{"formula": "AgAlIBr3", "sg": "P1", "xc": "SCAN+rVV10", "theoretical band gap [eV]": 3.48}
{"formula": "Ni3PdSn3", "sg": "Cm", "xc": "r²SCAN+rVV10", "theoretical band gap [eV]": 0.00}
{"formula": "SrCaO2", "sg": "P-3m1", "case": "P-3m1 order with 38% unlike pairs", "xc": "HSE06 hybrid DFT", "theoretical band gap [eV]": 4.63}
{"formula": "Ga4Se4TeS", "sg": "C2/m", "xc": "HSE06 hybrid DFT", "theoretical band gap [eV]": 0.00}
{"formula": "Pd2CuAl4", "sg": "R-3m", "xc": "r2SCAN meta-GGA", "theoretical band gap [eV]": 0.00}
{"formula": "Mg2Zn4Se5Te", "sg": "Cm", "case": "under biaxial strain of +2% in the (100) plane", "xc": "evGW@r²SCAN", "theoretical band gap [eV]": 2.67}
{"formula": "C10H12N2O8S2", "sg": "P-1", "case": "under biaxial strain of -2% in the (001) plane", "xc": "rVV10", "theoretical band gap [eV]": 3.32}
{"formula": "Sc3PtMn2", "sg": "P4/mmm", "xc": "HSE06 hybrid DFT", "theoretical band gap [eV]": 0.00}